Computed values

Within DFT-r2SCAN, Sr3Ga2SnSi [Imm2] is found to have a lowest optical phonon at the zone centre (negative if imaginary) of 58.74 cm⁻¹. Within DFT-PBEsol, tetragonal CaInAlSe4 [I-4] is found to have a lowest optical phonon at the zone centre (negative if imaginary) of 64.67 cm⁻¹, a mean electronic relative permittivity of 6.327, a long-wavelength refractive index (mean over directions) of 2.515 and a birefringence (extraordinary less ordinary index) of -0.124. Cu2CoSiS4 [Pc] was studied in DFT-r2SCAN (remark: not the ground state), where its lowest optical phonon at the zone centre (negative if imaginary) equals 72.06 cm⁻¹. orthorhombic InGa2AlSb4 [Pmm2] was studied in DFT-r2SCAN, where its lowest optical phonon at the zone centre (negative if imaginary) equals 43.26 cm⁻¹, its mean lattice thermal conductivity at 300 K equals 16.77 W/(m K) and its mean lattice thermal conductivity at 300 K with a single isotope of each element equals 16.97 W/(m K).